1. Na3H2F [Immm, no. 71], external pressure of 1.5 GPa: PBEsol lowest q = 0 optical phonon frequency ν_opt (minus sign if imaginary) 149.9 cm⁻¹
2. Ag8Al [I4/mmm, no. 139], +3% equibiaxial strain in (110), other strain components zero: HSE06 N(E) within ~0.2 eV of EF 0.248 states/eV per atom, strain energy 17.48 meV/atom, average in-plane stress (tensile positive) 4.901 GPa
3. CaAu2In2 [I4/mmm, no. 139]: PBEsol mean atomic volume 23.2 Å³ per atom
4. Zn2Cd4Te5Se [Cm, no. 8]: BLYP (remark: doubtful: it includes the strain energy of another functional's geometry) excess enthalpy over a mechanical mixture of Cm Cd6Te5Se and Cm Zn6Te5Se 7.777 meV/atom
5. InAsS [P2_1/m, no. 11], uniaxially strained by +1.6% along [100]: HSE06 mean atomic volume 23.2 Å³ per atom
6. HfRuAl2 [F-43m]: PBEsol on HSE06 bands+SOC electron mobility (directional average, 300 K) 355.3 cm²/Vs, hole mobility μh at 300 K (averaged over directions) 186.2 cm²/Vs
7. AgCuZnSiSe4 [I-4, no. 82]: LDA (remark: doubtful: the gap is so narrow that the bands may be inverted) orientationally averaged effective hole mass (harmonic average) 0.135 m₀
8. KCd2AlSe4 [I-4, no. 82], external pressure of 2 GPa: r2SCAN lowest q = 0 optical phonon frequency ν_opt (minus sign if imaginary) 23.83 cm⁻¹, mean clamped-ion dielectric constant 5.227, isotropically averaged refractive index n(λ → ∞) 2.286
9. ordered Hf0.5Ti0.5SiO4 [C222, no. 21], uniaxially strained by -1.5% along [010]: PET-MAD-S 1.6+D3(BJ) (machine-learned potential) strain energy 1.581 meV/atom, uniaxial stress (tension positive) -3.119 GPa
10. WRu2VC4 [Pmm2, no. 25]: LDA+SOC (remark: doubtful: it includes the strain energy of another functional's geometry) heat of formation 0.04 eV/atom
11. CsH2I [Pmmn, no. 59]: mBEEF calculated band gap 5.20 eV
12. LuO3 [Cmcm, no. 63], (001) biaxial strain, ε = +1%: AM05 N(E) within ~0.2 eV of EF 1.117 states/eV per atom
13. La2ZnSi [Fm-3m, no. 225]: MACE-MPA-0 (machine-learned potential) mean atomic volume 25.7 Å³ per atom
14. Li3NbO4 (trilithium niobate) [I4/mmm, no. 139], (110) biaxial strain, ε = +0.75%: HSE06 calculated minimum direct energy gap 2.729 eV, strain energy 0.736 meV/atom, average in-plane stress (tensile positive) 1.748 GPa
15. InB6P7 [Imm2, no. 44]: PBEsol transverse elastic wave velocity in the polycrystal 5.328 km/s, θD from elastic constants 746.6 K
16. Ag2S3 [Fdd2, no. 43]: PBEsol mean atomic volume 22.2 Å³ per atom
17. Cs2CaMgAs2 [P-4m2]: vdW-DF3-opt1 (remark: without LO-TO splitting) highest Γ-point phonon frequency 245 cm⁻¹
18. RhAsSe [P2_13, no. 198], (111) biaxial strain, ε = -0.75%: MN12-SX calculated band gap 1.85 eV
19. ZrTaAg [P4/nmm, no. 129]: r2SCAN out-of-plane (c-axis) ρλ product 16.79 10⁻¹⁶ Ω m²
20. CsTl2InCl6 [R3, no. 146]: LDA θD from elastic constants 83.91 K
21. Te2Se [P6_3mc, no. 186], uniaxially strained by +2% along [1-100]: HSE06+D3 lowest q = 0 optical phonon frequency ν_opt (minus sign if imaginary) 14.94 cm⁻¹
22. LaLuO3 [P3m1], at 3 GPa: PBEsol (remark: without LO-TO splitting) highest Γ-point phonon frequency 525 cm⁻¹
23. Nb6IrRh [Pm-3, no. 200]: SCAN (remark: doubtful: it includes the strain energy of another functional's geometry) heat of formation -0.45 eV/atom
24. Sr2SBr2 [R-3m, no. 166]: B1WC calculated minimum direct energy gap 5.051 eV